Simulation summary

| compound | space group | case | method | remark | surface energy [J/m²] |
|---|---|---|---|---|---|
| tetragonal InGa<sub>4</sub> | P4/nbm | (1 0 0) surface plane, 5.7 Å thick layer | DFT (PBE) | doubtful: it includes the strain energy of another functional's geometry | 0.4 |